Simulation summary

KClO3 phase II [R3m] by r2SCAN meta-GGA -> number of electrons in occupied 3p states per K atom 6.0, band center ε_3p − E_VBM of occupied K states -11.39 eV, number of electrons in occupied 3p states per Cl atom 2.4, band center ε_3p − E_VBM of occupied Cl states -6.79 eV, number of electrons in occupied 2p states per O atom 4.8, band center ε_2p − E_VBM of occupied O states -2.79 eV
rhombohedral BaAu6Ga [R-3m] by r2SCAN meta-GGA -> number of electrons in occupied 5p states per Ba atom 6.0, occupied Ba 5p band centre relative to E_F -13.68 eV, number of electrons in occupied 5d states per Au atom 9.7, occupied Au 5d band centre relative to E_F -4.31 eV, number of electrons in occupied 4s states per Ga atom 1.4, occupied Ga 4s band centre relative to E_F -7.06 eV
Zn3In2F8 [C2/m] by r2SCAN+rVV10 -> number of electrons in occupied 2p states per F atom 5.7, band center ε_2p − E_VBM of occupied F states -4.99 eV
tetragonal LaRh2SnSb [P4/nmm] by r2SCAN meta-GGA -> number of electrons in occupied 5d states per La atom 2.1, occupied La 5d band centre relative to E_F -2.35 eV, number of electrons in occupied 4f states per La atom 0.2, occupied La 4f band centre relative to E_F -1.75 eV, number of electrons in occupied 4d states per Rh atom 8.5, occupied Rh 4d band centre relative to E_F -2.52 eV
orthorhombic Ti2I3Cl [Pmn21] by r2SCAN+U+rVV10 -> number of electrons in occupied 3d states per Ti atom 2.7, band center ε_3d − E_VBM of occupied Ti states -1.09 eV, number of electrons in occupied 5p states per I atom 5.4, band center ε_5p − E_VBM of occupied I states -2.95 eV, number of electrons in occupied 3p states per Cl atom 5.5, band center ε_3p − E_VBM of occupied Cl states -4.53 eV
CsHgScTe3 [Cmcm] by r2SCAN+rVV10 -> number of electrons in occupied 5p states per Cs atom 6.0, band center ε_5p − E_VBM of occupied Cs states -9.05 eV, number of electrons in occupied 5d states per Hg atom 9.9, band center ε_5d − E_VBM of occupied Hg states -7.38 eV, number of electrons in occupied 3d states per Sc atom 1.6, band center ε_3d − E_VBM of occupied Sc states -2.33 eV
TiTaSnC [P-6m2] by r2SCAN meta-GGA -> number of electrons in occupied 3d states per Ti atom 2.9, occupied Ti 3d band centre relative to E_F -2.73 eV, number of electrons in occupied 5d states per Ta atom 4.0, occupied Ta 5d band centre relative to E_F -3.57 eV, number of electrons in occupied 5s states per Sn atom 1.4, occupied Sn 5s band centre relative to E_F -8.16 eV
hexagonal UIrGa [P-62m] by r2SCAN meta-GGA -> number of electrons in occupied 4s states per Ga atom 1.0, occupied Ga 4s band centre relative to E_F -6.73 eV, number of electrons in occupied 4p states per Ga atom 2.0, occupied Ga 4p band centre relative to E_F -3.07 eV
orthorhombic Ag2TeSe3 [Immm] by r2SCAN meta-GGA -> number of electrons in occupied 4d states per Ag atom 9.8, occupied Ag 4d band centre relative to E_F -3.86 eV, number of electrons in occupied 5s states per Te atom 1.9, occupied Te 5s band centre relative to E_F -11.88 eV, number of electrons in occupied 5p states per Te atom 3.4, number of electrons in occupied 4p states per Se atom 4.6
orthorhombic Gd2HfO5 [Pnma] by r2SCAN meta-GGA -> number of electrons in occupied 5d states per Gd atom 1.2, band center ε_5d − E_VBM of occupied Gd states -2.23 eV, number of electrons in occupied 4f states per Gd atom 7.1, band center ε_4f − E_VBM of occupied Gd states -2.07 eV, number of electrons in occupied 5d states per Hf atom 1.8, band center ε_5d − E_VBM of occupied Hf states -2.97 eV
HfTe [P-6m2] by r2SCAN meta-GGA -> number of electrons in occupied 5d states per Hf atom 3.3, occupied Hf 5d band centre relative to E_F -3.01 eV, number of electrons in occupied 5s states per Te atom 1.6, occupied Te 5s band centre relative to E_F -13.18 eV, number of electrons in occupied 5p states per Te atom 4.2, occupied Te 5p band centre relative to E_F -4.93 eV
tetragonal LaCuAuSi2 [I-4m2] by r2SCAN meta-GGA -> number of electrons in occupied 5d states per La atom 2.4, occupied La 5d band centre relative to E_F -2.89 eV, number of electrons in occupied 4f states per La atom 0.2, occupied La 4f band centre relative to E_F -2.13 eV, number of electrons in occupied 3d states per Cu atom 9.7, occupied Cu 3d band centre relative to E_F -3.31 eV
tetragonal Rb2TaSeCl5 [I4mm] by r2SCAN+rVV10 -> number of electrons in occupied 4p states per Rb atom 6.0, band center ε_4p − E_VBM of occupied Rb states -9.58 eV, number of electrons in occupied 5d states per Ta atom 3.4, number of electrons in occupied 4p states per Se atom 4.5, band center ε_4p − E_VBM of occupied Se states -0.92 eV, number of electrons in occupied 3p states per Cl atom 5.5
tetragonal La4NbN5 [I4] by r2SCAN meta-GGA -> number of electrons in occupied 2p states per N atom 3.9, occupied N 2p band centre relative to E_F -3.47 eV
monoclinic Tl3Ce2CrSe6 [C2/m] by r2SCAN+rVV10 -> number of electrons in occupied 3d states per Cr atom 4.6, occupied Cr 3d band centre relative to E_F -2.78 eV, number of electrons in occupied 4p states per Se atom 4.6, occupied Se 4p band centre relative to E_F -2.89 eV
monoclinic PdPtF6 [P21/c] by r2SCAN meta-GGA -> number of electrons in occupied 4d states per Pd atom 8.2, band center ε_4d − E_VBM of occupied Pd states -1.76 eV, number of electrons in occupied 5d states per Pt atom 7.4, band center ε_5d − E_VBM of occupied Pt states -3.61 eV, number of electrons in occupied 2p states per F atom 5.5, band center ε_2p − E_VBM of occupied F states -4.13 eV